Computed values

1. AuZnAs (P63mc): HSE06 electronic DOS in a window of about ±0.2 eV centered on the Fermi energy 0.082 states/eV per atom
2. TiVIr6 (P-6m2), at 10 GPa: HSEsol electronic DOS in a window of about ±0.2 eV centered on the Fermi energy 0.319 states/eV per atom
3. monoclinic Ni$_{3}$AgSn$_{2}$Sb (Cm), pressurized to 8 GPa: r2SCAN electronic DOS in a window of about ±0.2 eV centered on the Fermi energy 0.391 states/eV per atom
4. B2 CoGa (Pm-3m), pressurized to 15 GPa: HISS electronic DOS in a window of about ±0.2 eV centered on the Fermi energy 0.225 states/eV per atom, average Fermi velocity 4.124 10⁵ m/s
5. tetragonal InGa$_{2}$ (I4/mmm), +1% [100] uniaxial strain: r2SCAN (remark: doubtful: the k-mesh, or the interpolation on it, may be too coarse) electronic DOS in a window of about ±0.2 eV centered on the Fermi energy 0.354 states/eV per atom, average Fermi velocity 12.35 10⁵ m/s, energy difference ΔE with respect to the unstrained lattice 0.486 meV atom⁻¹, stress along the uniaxial loading direction (positive for tension) 0.677 GPa
6. rhombohedral NbTa$_{2}$VC$_{3}$ (R3m): PBEsol electronic DOS in a window of about ±0.2 eV centered on the Fermi energy 0.478 states/eV per atom
7. trigonal Mg$_{6}$Rh$_{2}$Pt (P-3m1), -1% (0001) biaxial strain: PBEsol electronic DOS in a window of about ±0.2 eV centered on the Fermi energy 0.291 states/eV per atom, energy difference ΔE with respect to the unstrained lattice 2.125 meV atom⁻¹, average in-plane stress (tensile positive) -2.084 GPa
8. cubic CrMn$_{2}$Pt (Fm-3m): MS-PBEl (remark: doubtful) electronic DOS in a window of about ±0.2 eV centered on the Fermi energy 0.681 states/eV per atom, average Fermi velocity 4.359 10⁵ m/s, spin polarisation near the Fermi level -15.99 %, largest atomic spin magnetic moment 3.914 Bohr magnetons
9. tetragonal MgInSnSb (P4mm), +1.5% [001] uniaxial strain: LDA (remark: doubtful) electronic DOS in a window of about ±0.2 eV centered on the Fermi energy 0.418 states/eV per atom, average Fermi velocity 9.004 10⁵ m/s
10. LaCuO3 (Pm-3m): r²SCAN+SOC electronic DOS in a window of about ±0.2 eV centered on the Fermi energy 0.219 states/eV per atom
11. CsCl-type yttrium monoantimonide: HSEsol electronic DOS in a window of about ±0.2 eV centered on the Fermi energy 0.511 states/eV per atom
12. tetragonal Ag$_{5}$Cu (P4/mmm): LDA electronic DOS in a window of about ±0.2 eV centered on the Fermi energy 0.271 states/eV per atom